## rhombohedral Y$_{2}$Zr$_{2}$N$_{3}$ in No. 166, spin-orbit: if heavy
isotropic Eliashberg theory in r2SCAN results
isotropic Eliashberg T$_{c}$ (r2SCAN, SOC-corrected where applicable): 5.4 K